formula  space group  functional  remark  K$_0$ [GPa]
stannite SnHgCu$_2$Te$_4$  -  r2SCAN  -  50
Ta-W-Ir compound TaWIr$_{10}$  C2/m  PBEsol  -  368
La-Sc-Ag compound La$_2$ScAg  P4mm  HSE06  -  37
Mn$_2$Cd$_3$SeTe$_4$  I$\bar{4}$m2  PBEsol  not the ground state  44
KAg2SbSe3S  Cm  PBEsol  -  26
Cd$_2$AuAgCs$_2$Se$_4$  C2/m  PBEsol  -  20
Sr$_6$Se$_3$TeS$_2$  C2/m  PET-OMAD-S (machine-learned potential)  -  41
Ti$_2$MoSi (titanium molybdenum silicide)  Ama2  PET-MAD-S 1.6 (machine-learned potential)  -  157